Within ωB97M(2) with measured sublimation enthalpies, MoO2Cl2 (g) + 3 CH3CH(CH3)OH (g) = Mo (s) + 3 CH3C(CH3)O (g) + 2 HCl (g) + 2 H2O (g) (remark: the same calculation in ωB97M-V missed its lab check) is found to have a reaction enthalpy at 298 K of 1.63 eV.
Within ωB97M(2) with measured sublimation enthalpies, the reaction Ru(cymene)(tmm)(g) + 28 H2O(g) → Ru(s) + 14 CO2(g) + 38 H2(g) (cymene: p-cymene, tmm: trimethylenemethane) (remark: the same calculation in ωB97M-V missed its lab check) is found to have a reaction enthalpy at 298 K of 11.69 eV.
Within CCSD(T) with measured sublimation enthalpies, the reaction RhH(PF3)4(g) + 4 O3(g) → Rh(s) + 4 POF3(g) + 1/2 H2(g) + 4 O2(g) is found to have a reaction enthalpy at 298 K of -16.57 eV.
Within ωB97M(2) with measured sublimation enthalpies, the reaction Ir(C2H4)2Cp(g) + 6 chd(g) → Ir(s) + 7 C6H6(g) + 7/2 H2(g) + 3 CH4(g) (chd: 1,3-cyclohexadiene) (remark: the same calculation in ωB97M-V missed its lab check) is found to have a reaction enthalpy at 298 K of -4.73 eV.
the reaction Ni(dmap)2(g) + 2/3 Si3H8(g) → NiSi2(s) + CH3N(CH3)CH2C(CH3)O(g) + CH3CHCH2(g) + CH3NCH2(g) + 8/3 H2(g) + H2O(g) (dmap: 1-dimethylamino-2-propoxide) was studied in ωB97M(2) with measured sublimation enthalpies and rev-vdW-DF2's formation energy of the solid (remark: the same calculation in ωB97M-V missed its lab check), where its reaction enthalpy at 298 K equals 0.47 eV.
the net ALD reaction Mo(C6H6)2(g) + 2 SiH2I2(g) → MoSi2(s) + 4 HI(g) + 2 C6H6(g) was studied in CCSD(T) with measured sublimation enthalpies and rev-vdW-DF2's formation energy of the solid, where its reaction enthalpy at 298 K equals -1.06 eV.